First-principles data

According to HSE, Fe5Al4Si (P4/mmm) (+3% biaxial strain in the (110) plane, other dimensions held) (remark: doubtful: the cell isn't fully relaxed) has a total magnetic moment per atom of 0.80 μB per atom.